Computed values

Ni(100) (FM state) with Si on one Ni site 3.4 Å deep
functional: RPBE on rescaled rev-vdW-DF2 geometries
remark: the same calculation in rev-vdW-DF2 missed its lab check on pure metals
Si-on-Ni substitutional formation energy E_form with chemical potentials from the elemental solids (Ni ferromagnetic): -1.47 eV
segregation energy E_seg with respect to the same type of site at a depth of 5.2 Å (negative if this site is favoured): 0.03 eV

α-Ga2O3 (R-3c) with Sn on 3.12% of the Ga sites (1.3×10²¹ cm⁻³), periodic array of neutral dopants, at the undoped r2SCAN lattice, no spin-orbit coupling
functional: r2SCAN
remark: not checked against measurements
Fermi level position above the conduction band edge of the undoped host in the rigid-band approximation (RBA) at the same electron count: 1.280 eV
DOS at the Fermi level in the rigid-band approximation (undoped host, same electron density): 2e+21 per eV per cm³

a-Ga-Zn-O (cation ratio Ga:Zn = 5:1), Zn atom (neighbours O at 1.91, 2.00 and 2.12 Å; H at 1.73 Å; nearest metal Ga at 3.24 Å; 1.73 Å from the defect) at an O vacancy holding one H (charge 0; as H on metal; the missing O was bonded to 2 Ga and 1 Zn; nearest metals Ga at 1.6 Å, Ga at 1.9 Å, Zn at 2.3 Å, Ga at 3.0 Å and Ga at 3.3 Å)
functional: r2SCAN
remark: not checked against measurements; a learned potential made the glass; the isotropic part lacks core polarization; this form is never the stable one in HSE06
⁶⁷Zn Fermi contact coupling constant: 117 MHz
⁶⁷Zn hyperfine tensor eigenvalue closest to zero: 109 MHz
principal ⁶⁷Zn hyperfine coupling constant of intermediate magnitude: 112 MHz
largest-magnitude principal value of the ⁶⁷Zn hyperfine tensor: 131 MHz

anatase TiO2(001) after O-to-F exchange of 3.1 O atoms/nm² (2 F per O removed), starting from the clean surface, removal of one surface atom as TiF4(g), 1.28 nm² cell
functional: rev-vdW-DF2//r²SCAN+rVV10
remark: not checked against measurements; an upper bound; the starting surface has a lower form
minimum removal energy over the sites sampled, any ligands coming from the surface: 4.39 eV

adsorbed Pt monomer on ML 1T-PtSe2, unreacted with the surface
functional: r²SCAN+rVV10
remark: this method missed its lab check; rests on an intact structure that is metastable against reacting with the surface
binding energy relative to the free atom (positive = bound): 3.13 eV

reaction Ir(Me-amd)(CO)2* → Ir(CO)2* + Me-amd* on Ir(111) precovered with 11.2 Al per nm², 1.61 nm² cell, Me-amd: N,N'-dimethylacetamidinate
functional: harmonic transition-state theory on rev-vdW-DF2
remark: this method missed its lab check on clean surfaces' barriers; the surface itself rearranges; an adsorbed state may be short-lived; the search may have missed a lower arrangement of the layer; may be too fast, as any rise to the separated fragments isn't counted
log10(k1/s⁻¹), forward step, T = 200 °C: 12.0
log10(k1/s⁻¹), forward step, T = 300 °C: 12.3
log10(k1/s⁻¹), forward step, T = 400 °C: 12.4

cubic metallic rhodium (space group Fm-3m, #225), vacancy-mediated Y diffusion, on Rh's site, paired with a vacancy of Rh
functional: r2SCAN
remark: not checked against measurements
Em (3D): 1.80 eV
highest saddle-point energy for solute jumps, relative to the most stable solute–vacancy pair: 0.45 eV
Eb(solute–vacancy), with Eb > 0 for attraction: 0.50 eV

monoclinic hafnium dioxide (space group P21/c, #14), Sc-N pair (Sc(Hf)–N(O)), charge +1, spin 1/2, on the O site with 3 Hf at a mean 2.08 Å, about C1 symmetry, nucleus: N with 1 O at 1.39 Å, 1 Sc at 2.13 Å and 1 Hf at 2.22 Å, part of the defect and with the most spin
functional: PBEsol on HSE06 geometries
¹⁴N isotropic hyperfine coupling constant: 21.5 MHz
axial part b of the ¹⁴N hyperfine interaction (A∥ = a_iso + 2b): 36.1 MHz
¹⁴N quadrupole coupling constant e²qQ/h: -6.78 MHz
N↑ − N↓ in the atom's Voronoi cell: 0.716 electrons